DFT results

FeRh$_{5}$Al$_{4}$ in P4/mmm, no. 123 by r2SCAN → Rh–Al nearest-neighbor distance 2.56 angstrom, Fe–Rh nearest-neighbor distance 2.60 angstrom
PrPtGa in Pnma, no. 62 by r2SCAN → formation energy from the elements -1.10 eV atom⁻¹
Y$_{6}$SbAs$_{2}$Te$_{3}$ in C2/m, no. 12 by r²SCAN+rVV10 → C44 74.6 GPa, C55 37.6 GPa, C66 32.6 GPa, C15 18.3 GPa, C25 -9.6 GPa, C35 -7.3 GPa
Li$_{4}$TaVO$_{6}$ in C2, no. 5 by r²SCAN+U → net magnetic moment μ 0.00 μB/atom
AlB in R3m, no. 160 by r2SCAN → absorption cross section per unit volume of a small sphere in water from 400 to 700 nm 9.0 μm²/μm³, absorption cross section per unit volume of a small sphere in water from 700 to 1350 nm 2.3 μm²/μm³
Ca4PdGe3 in Pmm2 by r2SCAN → N(E$_{F}$) 0.56 per eV per atom
Zr$_{2}$Cr$_{3}$Fe in C2/m, no. 12 by r2SCAN → intraband plasma frequency 3.11 eV, rms band velocity at the Fermi level 3.02 ×10⁵ m/s, resistivity–mean free path product (ρλ) 15.9 ×10⁻¹⁶ Ω m², ω$_{p}$,min 2.83 eV, Drude plasma energy (maximum over directions) 3.42 eV, ρλ along the most favorable axis 13.6 ×10⁻¹⁶ Ω m²
tetragonal CeRu₂Si₂ in I4/mmm by r2SCAN → volume magnetization μ$_{0M}$ 0.13 T, P(E$_{F}$) 34 %
La$_{2}$Y$_{3}$S$_{4}$ in C2/m, no. 12 by r2SCAN (remark: metallic, and in good metals electrons carry most of the heat) → B/G 1.83, longitudinal acoustic velocity 5.08 km s⁻¹, shear wave velocity 2.86 km s⁻¹, average acoustic velocity 3.18 km s⁻¹, θ$_{D}$ 325 K, minimum phonon thermal conductivity 0.71 W/m-K
Dy$_{2}$Pd$_{2}$Pb in P4/mbm, no. 127 by r2SCAN → avg. Bader charge (Dy) 1.58 e, avg. Bader charge (Pd) -1.25 e, avg. Bader charge (Pb) -0.66 e
C$_{20}$H$_{14}$Br$_{2}$O$_{2}$ in P$\bar{1}$, no. 2 by r²SCAN+rVV10 → number of electrons in occupied 4p states per Br atom 5.0, centre of gravity of the occupied Br 4p states with respect to the top of the valence band -2.58 eV
SrCa$_{2}$Zn$_{4}$ in Immm, no. 71 by r2SCAN → absorptive part of the interband relative permittivity at 0.5 eV 70, absorptive part of the interband relative permittivity at 0.75 eV 32, absorptive part of the interband relative permittivity at 1 eV 22, absorptive part of the interband relative permittivity at 1.25 eV 19, absorptive part of the interband relative permittivity at 1.5 eV 17, absorptive part of the interband relative permittivity at 2 eV 7.6